Simulation summary

Compound & Symmetry & System & Theory & Remark & Electron band mass [mₑ] \\
\hline
In2GaAlSe6 & Cm & - & DFT (PBE) & - & 0.29 \\
AlBP2 & P3m1, no. 156 & - & DFT (PBE) & - & 0.43 \\
WMo3S3Se5 & P3m1 & +0.8% biaxial strain in the (0001) plane & rev-vdW-DF2 & doubtful: the gap is so narrow that the bands may be inverted & 0.69 \\
ordered WS0.25Se1.75 & Pm, no. 6 & - & DFT-LDA & doubtful & 0.45 \\